NaTiS2, (11-20)-oriented film, ~10 Å thick, outermost Na replaced by Li; DFT-LDA; magnetic moment: 0.00 Bohr magnetons per atom
Cs2NaCrF6 (No. 225), (110) surface, 9.2 Å slab; GGA-PBEsol; magnetic moment: 0.30 Bohr magnetons per atom
FeCo3Ga2 (No. 123), (110) surface, 8.0 Å slab; r²SCAN; magnetic moment: 1.01 Bohr magnetons per atom
CuAgCr2Sn2Se8 (No. 44); GAM; magnetic moment: 0.43 Bohr magnetons per atom
Tb2Ni2Sn (No. 127), (100) surface, 3.6 Å slab; r²SCAN; magnetic moment: 2.45 Bohr magnetons per atom
SmB2C2 (No. 127); HSE; magnetic moment: 1.12 Bohr magnetons per atom
PrCo2Si2 (No. 139), (100) surface, 3.9 Å slab; MS-PBEl; magnetic moment: 0.02 Bohr magnetons per atom
Cu2CoBr4 (I-42m); r2SCAN+rVV10; magnetic moment: 0.43 Bohr magnetons per atom
CrGe2 (Pnma), (001) surface, 16.3 Å film; GGA-PBEsol; magnetic moment: 0.22 Bohr magnetons per atom
D019 TiCo3, (0001) surface, 8.2 Å slab; r²SCAN (remark: doubtful); magnetic moment: 0.78 Bohr magnetons per atom
TlCuBiCl6 (No. 5), (100) surface, 10.4 Å slab; r2SCAN+rVV10; magnetic moment: 0.11 Bohr magnetons per atom
Cs2ReFBr5 (No. 107), (100) surface, 11.2 Å slab; GGA-PBEsol (remark: not the ground state); magnetic moment: 0.33 Bohr magnetons per atom
CoNi4Cu3 (No. 156), (11-20) surface, 6.2 Å slab; HSE; magnetic moment: 0.69 Bohr magnetons per atom
NbCoNiAl (No. 216), (110) surface, 8.3 Å slab; r²SCAN; magnetic moment: 0.27 Bohr magnetons per atom
Fe5Al3 (No. 65); r²SCAN (remark: doubtful: it relaxed to a cell whose proportions differ from the given one's by over 8%); magnetic moment: 1.52 Bohr magnetons per atom
RuFeIr4 (No. 47); HSE03; magnetic moment: 0.47 Bohr magnetons per atom
Fe3Si4 (C2/m), (010) surface, 9.0 Å film; HISS; magnetic moment: 1.07 Bohr magnetons per atom
VRhSb (No. 216), (110) surface, 4.2 Å slab; r²SCAN; magnetic moment: 0.49 Bohr magnetons per atom
MnPd4Al5 (No. 123), (110) surface, 4.3 Å slab; r²SCAN; magnetic moment: 0.42 Bohr magnetons per atom
Pd5Ni7, (100)-oriented film, approximately 12 Å in thickness, {10-12}-oriented with respect to the parent hexagonal axes; HSE; magnetic moment: 0.73 Bohr magnetons per atom
CsCaMnCl6 (No. 5), (100) surface, 3.5 Å slab; HSE; magnetic moment: 0.44 Bohr magnetons per atom
PrAlH6 (No. 166), (11-20) surface, 9.4 Å slab; HSE03; magnetic moment: 0.25 Bohr magnetons per atom
Fe2Co3Ni4 (No. 12), (100) surface, 10.0 Å slab; HSE; magnetic moment: 1.76 Bohr magnetons per atom
WMo2Co2 (No. 107); HSE; magnetic moment: 0.43 Bohr magnetons per atom
Fe2PdNi6, (001) film, about 7 Å thick (on the ordered crystal's own axes); HSE (remark: doubtful: the cells may be in different spin or electronic states, so their differences needn't come from the stated change); magnetic moment: 1.34 Bohr magnetons per atom
O'3-NaNiO2; GGA-PBEsol; magnetic moment: 0.25 Bohr magnetons per atom
V3CrSe8 (No. 166); SCAN+rVV10; magnetic moment: 0.45 Bohr magnetons per atom
CrPd2Au6 (No. 12), (001) surface, 6.1 Å slab; GGA-PBEsol (remark: not the ground state); magnetic moment: 0.42 Bohr magnetons per atom
Ti2Co3Al (No. 65); N12; magnetic moment: 0.28 Bohr magnetons per atom
RhCo (No. 123); r²SCAN; magnetic moment: 1.53 Bohr magnetons per atom
Ta4Nb4Mo, (110)-oriented film, roughly 14 angstroms thick, using the ordered phase's crystallographic axes, outermost niobium atoms replaced by titanium; GGA-PBEsol; magnetic moment: 0.26 Bohr magnetons per atom
MnSn2O2Cl2 (No. 12); rVV10 (remark: not the ground state); magnetic moment: 0.71 Bohr magnetons per atom